{"formula": "orthorhombic Zn2MnPI3", "sg": "Pmm2", "xc": "a learned potential, on a structure that the potential relaxed and DFT didn't", "volume of the MLFF-optimized structure without DFT optimization [A^3/atom]": 29.49, "MLIP formation energy (MLIP-relaxed structure, no DFT relaxation) [eV per atom]": -0.570, "ΔE_MLIP vs. competing phases (MLIP-relaxed, not DFT-relaxed) [meV per atom]": 75}
{"formula": "Tb2NiAl6", "sg": "I4/mmm", "xc": "a learned potential, on a structure that the potential relaxed and DFT didn't", "volume of the MLFF-optimized structure without DFT optimization [A^3/atom]": 19.07, "MLIP formation energy (MLIP-relaxed structure, no DFT relaxation) [eV per atom]": -0.511, "ΔE_MLIP vs. competing phases (MLIP-relaxed, not DFT-relaxed) [meV per atom]": 56}
{"formula": "rhombohedral Li2Cu5Si3", "sg": "R-3m", "xc": "a learned potential, on a structure that the potential relaxed and DFT didn't", "volume of the MLFF-optimized structure without DFT optimization [A^3/atom]": 12.74, "MLIP formation energy (MLIP-relaxed structure, no DFT relaxation) [eV per atom]": -0.078, "ΔE_MLIP vs. competing phases (MLIP-relaxed, not DFT-relaxed) [meV per atom]": 83}
{"formula": "orthorhombic SrAlAsH2", "sg": "Pnma", "xc": "a learned potential, on a structure that the potential relaxed and DFT didn't", "volume of the MLFF-optimized structure without DFT optimization [A^3/atom]": 21.29, "MLIP formation energy (MLIP-relaxed structure, no DFT relaxation) [eV per atom]": -0.629, "ΔE_MLIP vs. competing phases (MLIP-relaxed, not DFT-relaxed) [meV per atom]": 56}